Simulation summary

[DFT (r2SCAN)] V_O + H near the interface of m-HfO2(001) on amorphous SiO2, 1.5 Å from interface 1 in m-HfO2 (remark: one site in one model; a metastable level in HSE06; the same calculation in HSE06 missed its lab check): CTL (+1/0) relative to the m-HfO2 VBM = 3.96 eV